[PBEsol] tetragonal Mg2WRh3 (space group P4/mmm), neutral interstitial O atom, 24-atom cell: density of states within about 0.4 eV of the Fermi energy = 0.596 states/eV per atom
[MS1] Sc5SiS4 (space group I4/m): density of states within about 0.4 eV of the Fermi energy = 0.401 states/eV per atom
[HSE06] tetragonal La2Au3AgSi4 (space group P-4m2), neutral interstitial O atom, 30-atom cell: density of states within about 0.4 eV of the Fermi energy = 0.264 states/eV per atom
[SG4] trigonal PbSi5Ge6 (space group P3m1): density of states within about 0.4 eV of the Fermi energy = 0.180 states/eV per atom
[BEEF-vdW] monoclinic NbNi2Al5 (space group C2/m), Co-for-Ni substitution, 1 in 8: density of states within about 0.4 eV of the Fermi energy = 0.336 states/eV per atom
[HSE06] trigonal AuCuInSn3 (space group P3m1), neutral Au vacancy (next to 1 Au, 1 In and 6 Sn), 36-atom cell: density of states within about 0.4 eV of the Fermi energy = 0.358 states/eV per atom
[PBEsol] double perovskite Ba2DyNbO6, Mo-for-Nb substitution, 1 in 4 (remark: doubtful: the cells may be in different spin or electronic states, so their differences needn't come from the stated change): density of states within about 0.4 eV of the Fermi energy = 0.529 states/eV per atom, maximum spin magnetic moment on a single atom = 4.817 μB
[HSE06] TiTa5Al2C4 (space group P-3m1), Zr substituting for Ta (site 2 of 3), 1 in 20: density of states within about 0.4 eV of the Fermi energy = 0.226 states/eV per atom